First-principles data

We ran HSE06+D3(BJ) on an O dangling bond (backed by two Al) near the interface of amorphous Al2O3 on monolayer WSe2 (1.5 Å into the a-Al2O3 from interface 1) (remark: one site in one model; one charge is only metastable; includes a wider rearrangement of the stack; this method missed its lab check) and found that its E(0/-1) − Ev, 1L-WSe2 is -0.33 eV.
When an extra hydrogen atom in an interstitial position near the boundary between HfO2 (amorphous) and WSe2 (monolayer) (depth 0.4 Å in 1L-WSe2 (from interface 2), 1 O neighbours at q = +1, 1 Hf neighbours at q = -1) is calculated with r2SCAN+rVV10 (remark: one site in one model; one charge is only metastable; its depth differs with its charge; the same calculation in HSE06 missed its lab check), the E(+1/0) − Ev, 1L-WSe2 is 3.08 eV and the E(+1/-1) − Ev, 1L-WSe2 is 1.79 eV.
We ran TASK on a selenium vacancy close to the h-BN/ML-WSe2 interface (1.6 Å from interface 1 in monolayer WSe2) (remark: one site in one model; one charge is only metastable; includes a wider rearrangement of the stack; the same calculation in HSE06 missed its lab check) and found that its E(-1/-2) − Ev, 1L-WSe2 is 1.96 eV.